| formula | symmetry | method | atomic volume [Å³/atom] |
|---|---|---|---|
| TaVGa2 | #38 | rev-vdW-DF2 | 15.4 |
| Mg2NiN2 | C2/m | r2SCAN meta-GGA | 12.0 |